Calculated properties

- ZrSb2 (I4/mcm): r2SCAN magnetic moment 0.00 μB/atom
- α-Pt₁₂Si₅: r2SCAN shear modulus 46 GPa, Young's modulus 129 GPa
- PtZnGa (No. 62): r2SCAN density 11.99 g/cm³, energy above competing phases 18 meV/atom, cohesive energy 3.88 eV/atom, states at Fermi level 0.23 per eV per atom
- Ag8Al7NbO16 (P-3m1): r2SCAN density 6.30 g/cm³, energy above competing phases 150 meV/atom, cohesive energy 5.19 eV/atom, states at Fermi level 0.19 per eV per atom
- PtTe (0001) surface (No. 166), sites: 1: RPA, on RPBE's structures adsorption energy of O in the RPA 2.19 eV
- ScAl₃N₄ (1 2 4) surface (No. 38): r2SCAN surface energy 1.90 J/m2
- Pd₇B₃ (101̄0) surface (No. 186): r2SCAN (remark: on (10−10), next to Pd) barrier to splitting adsorbed H2O in r2SCAN 1.17 eV, barrier to splitting gaseous H2O in r2SCAN 0.66 eV, transition-state energy for splitting H2O in r2SCAN 0.658 eV
- BiSbTeSe2 (R3m): rev-vdW-DF2 formation energy -0.28 eV/atom
- CaAg₄MgS₄ (No. 164): r2SCAN magnetic moment 0.00 μB/atom
- ThHf₃N₅ (1 3 0) surface (No. 63): r2SCAN work function 1.72 eV
- RhB₂₆N₂₇ (No. 8): HSE06 theoretical band gap 3.28 eV
- CaAl₅ (No. 63): r²SCAN, from the Fermi surface mean plasma frequency 4.92 eV